BEEF-vdW predicts that a neutral tantalum monovacancy (site 1 of 2) in Ta3Zr2C5 (#139) (50-atom host supercell, chemical potentials taken from the elemental phases) (remark: doubtful: it includes the strain energy of another functional's geometry) has an E_form of 4.68 eV.
SevenNet-l3i5 (machine-learned potential) predicts that the (101) surface of AgCu9 (P4/mmm) (10.2 Å film) has an E_surf of 1.44 J/m2.
r²SCAN+SOC gives Al3NiRhIr (#156) a near-Fermi-level density of states (DOS, window half-width ≈ 0.4 eV) of 0.479 states/eV per atom.
LDA gives the (010) face of VZnO3 (#63) (20.3 Å thick layer) (remark: doubtful: it includes the strain energy of another functional's geometry) an E_surf of 0.85 J/m2.
r²SCAN predicts that a neutral native selenium interstitial in La2AsSe (#123) (32-atom host supercell, chemical potentials taken from the elemental phases) has an E_form of 0.88 eV.
HSE06+D3(BJ) gives Sn6Se11S (#8) a theoretical bandgap of 1.37 eV.
PBEsol gives the (110) surface of Mg2Pd3Zn (P4/mmm) (4.2 Å film) an E_surf of 1.36 J/m2.
r²SCAN gives monoclinic lanthanum tantalate (#14) a formation energy from the elements of -3.57 eV/atom.
r²SCAN predicts that the (110) face of Zn2AgPd (#123) (6.0 Å thick layer) (remark: doubtful) has a near-Fermi-level density of states (DOS, window half-width ≈ 0.2 eV) of 0.392 states/eV per atom.
r²SCAN+rVV10 gives a sheet of MnPdTe2 (R3m) (2 layers) an average nearest-neighbor distance ⟨d_NN⟩ of 2.675 Å, an out-of-plane distance between the outermost atoms of 10.91 Å and a mean interlayer spacing ⟨d⟩ of 6.959 Å.
PBEsol predicts that the (11-20) surface of LiSbO3 (R-3c) (7.8 Å film) has an IP of 7.29 eV.
r²SCAN+SOC gives the (11-20) face of Ga3BN2P2 (#156) (5.0 Å thick layer) (remark: doubtful: it includes the strain energy of another functional's geometry) an E_surf of 0.75 J/m2.